* fcc Ir: PW91 B0 347 GPa; vs experiment: bulk modulus = 360 GPa (fcc, powder, 298 K, XRD compression EoS fit)
* Li2BiNbO6 (lithium bismuth niobium oxide) in R3, +2% (10-10) biaxial strain: PBE average volume per atom 11.7 Å^3/atom
* ordered Na0.5Li0.5NbS3 in R32: r2SCAN N(E) within ~0.2 eV of EF 0.066 states/eV per atom
* SnSi3Ge4 in P3m1, +1.2% biaxial strain in the (0001) plane: PBE strain perpendicular to the (0001) plane -0.333 %
* rock-salt CdSe, starting from the Pmmn structure: PBE+D4 (remark: doubtful) N(E) within ~0.4 eV of EF 0.170 states/eV per atom
* TiTa2NbC4 (titanium tantalum niobium carbide) in C2/m: PET-MAD-S 1.6 (machine-learned potential) B0 245 GPa
* CdZn2O3 (cadmium zinc oxide) in Cm, [100], [010] shear strain component = +2.25%: LDA ΔE vs. the undeformed cell 0.507 meV per atom, tangential stress 0.565 GPa
* Li2PdH4 (lithium palladium hydride) in I4/mmm: PBE a 4.840 Å, unit-cell edge length c 5.658 Å, ρ_calc 3.116 g cm⁻³, ⟨dNN⟩ 1.810 Å, distance from palladium to the closest atom in its first coordination shell 1.646 Å, distance from palladium to the furthest atom in its first coordination sphere 1.646 Å